First-principles data

Cs3Mo2Cl9 (space group P-3m1)
functional: r2SCAN+U+rVV10
net magnetic moment μ: 0.00 Bohr magnetons per atom

CsNbF3 (space group Pm-3m)
functional: r²SCAN
net magnetic moment μ: 0.00 Bohr magnetons per atom

VW4C5 (space group P-6m2)
functional: r²SCAN
net magnetic moment μ: 0.00 Bohr magnetons per atom

La2MnVO6 (space group C2/m)
functional: r2SCAN+rVV10
net magnetic moment μ: 0.00 Bohr magnetons per atom

ordered Cs0.5Na0.5Sn (space group C2/c)
functional: r²SCAN
net magnetic moment μ: 0.00 Bohr magnetons per atom

ZnHfTeO6 (space group P312)
functional: r2SCANh
net magnetic moment μ: 0.00 Bohr magnetons per atom

Be2SiO4 (space group Cmmm)
functional: r²SCAN
net magnetic moment μ: 0.00 Bohr magnetons per atom

Na3TcCl6 (space group R-3)
functional: r²SCAN
remark: the magnetic order is undecided
net magnetic moment μ: 0.00 Bohr magnetons per atom

Rb2AgF5 (space group F222)
functional: r²SCAN
net magnetic moment μ: 0.00 Bohr magnetons per atom

GdPtHg (space group P-62m)
functional: r²SCAN
net magnetic moment μ: 2.48 Bohr magnetons per atom

NaLi(BF4)2 (space group P-4n2)
functional: r2SCAN0
net magnetic moment μ: 0.00 Bohr magnetons per atom

Cs2ZrSb2 (space group Ibam)
functional: r²SCAN
net magnetic moment μ: 0.00 Bohr magnetons per atom

NaCaBi (space group P-62m)
functional: r2SCAN+rVV10
net magnetic moment μ: 0.00 Bohr magnetons per atom

Si4P3H7 (space group P31m)
functional: r²SCAN
net magnetic moment μ: 0.00 Bohr magnetons per atom

WIr2B3 (space group R32)
functional: r²SCAN
net magnetic moment μ: 0.00 Bohr magnetons per atom

manganese(II) hexacyanoruthenate(II) (space group P-31m)
functional: r²SCAN
net magnetic moment μ: 0.00 Bohr magnetons per atom

MoN2Br2 (space group C2/m)
functional: rev-vdW-DF2
net magnetic moment μ: 0.00 Bohr magnetons per atom

silver thioarsenate (space group Pmn21)
functional: r²SCAN
net magnetic moment μ: 0.00 Bohr magnetons per atom

CsCu2VSe4 (space group Ama2)
functional: r²SCAN
net magnetic moment μ: 0.00 Bohr magnetons per atom

Mn3Fe3SiP2 (space group P-62m)
functional: GGA-PBE
net magnetic moment μ: 1.44 Bohr magnetons per atom

Cd2Cr4SeS7 (space group R3m)
functional: r²SCAN
net magnetic moment μ: 0.86 Bohr magnetons per atom

Mg2Rh2IrBi (space group P-3m1)
functional: r²SCAN
net magnetic moment μ: 0.00 Bohr magnetons per atom

WMnFe (space group Imma)
functional: r²SCAN
net magnetic moment μ: 0.33 Bohr magnetons per atom

ThRhGe (space group P63/mmc)
functional: r²SCAN
net magnetic moment μ: 0.00 Bohr magnetons per atom

KPtTe2 (space group C2/m)
functional: r2SCAN+rVV10
net magnetic moment μ: 0.00 Bohr magnetons per atom

K2NiF4-type Sr2CrO4
functional: r2SCAN+rVV10
net magnetic moment μ: 0.00 Bohr magnetons per atom

manganese orthoborate (space group C2/m)
functional: r2SCAN+U
net magnetic moment μ: 0.00 Bohr magnetons per atom

Ca6Sn3S10 (space group I-4m2)
functional: r²SCAN
net magnetic moment μ: 0.00 Bohr magnetons per atom

LaLu3S4 (space group I4/mmm)
functional: r²SCAN
net magnetic moment μ: 0.00 Bohr magnetons per atom

Mn3Co6Sn2As (space group Immm)
functional: r²SCAN
net magnetic moment μ: 1.34 Bohr magnetons per atom

SrCd2TeO6 (space group Pc)
functional: r2SCAN+rVV10
net magnetic moment μ: 0.00 Bohr magnetons per atom

Li2V3O5 (space group C2/m)
functional: r2SCAN+U
net magnetic moment μ: 0.00 Bohr magnetons per atom